Within r2SCAN+rVV10, bismuth(III) sulfide [P21/c] is found to have a formation energy of -0.35 eV per atom. When Bi2S3 (Pnma) is measured, the formation enthalpy is -34.2 kcal/mol (298 K).

Within r2SCAN meta-GGA, YZnPO [R-3m] is found to have a formation energy of -2.09 eV per atom.

Within r2SCAN meta-GGA, Mg2Ge2Sb3P [C2] is found to have a formation energy of -0.19 eV per atom.

the lithium yttrium indium germanide Li2Y4InGe4 [C2/m] was studied in r2SCAN meta-GGA, where its formation energy equals -0.84 eV per atom.

Within r2SCAN meta-GGA, Sn3SiO8 [Immm] is found to have a formation energy of -2.03 eV per atom.

Ta3O2 [Aem2] was studied in r2SCANh, where its formation energy equals -1.69 eV per atom.

Within r2SCAN+rVV10, Pb2B2O5 [P21/c] is found to have a formation energy of -2.06 eV per atom.

Within r2SCAN meta-GGA, ScB6 [Pm-3m] is found to have a formation energy of -0.25 eV per atom.

SrCuSn2 intermetallic [Cmcm] was studied in r2SCAN meta-GGA, where its formation energy equals -0.47 eV per atom.

Within r2SCAN+rVV10, the magnesium aluminum selenide Mg3Al2Se6 [R-3m] is found to have a formation energy of -1.26 eV per atom.

Tm6CoBi2 intermetallic [P-62m] was studied in r2SCAN meta-GGA, where its formation energy equals -0.53 eV per atom.

the zirconium zinc oxide Zr4Zn2O [P4/mmm] was studied in r2SCAN meta-GGA, where its formation energy equals -0.99 eV per atom.

the yttrium rhenium carbide Y2ReC2 [Pnma] was studied in r2SCAN meta-GGA, where its formation energy equals -0.55 eV per atom.

Within r2SCAN meta-GGA, Co2P-type MnFeP is found to have a formation energy of -0.50 eV per atom.

B1 terbium antimonide was studied in r2SCAN meta-GGA, where its formation energy equals -1.41 eV per atom.

Within r2SCAN+rVV10, Na2PdC2 [P-3m1] is found to have a formation energy of 0.00 eV per atom.